Formula; System; Functional; Shortest Al-Al distance within the cluster [Å]; Shortest distance to a surface H atom [Å]; Net Bader charge on the cluster [e]; Net Hirshfeld spin moment on the cluster [μB]; Adhesion energy against the free cluster frozen in this shape (positive if bound) [eV]
5-atom Al cluster on Ru(0001), with a full layer of H in fcc hollows; lowest-energy 3D or upright configuration; r2SCAN+rVV10; 2.59; 1.95; 4.92; 0.6; 8.46